Calculated properties

Mn at the (21-31) twin boundary in hcp Ru (1.07 solute atoms per nm²) was studied in RPBE (remark: the same calculation in r2SCAN missed its lab check), where its minimum segregation energy over all sites, relative to the most stable bulk Ru site (negative if bound) equals -0.33 eV.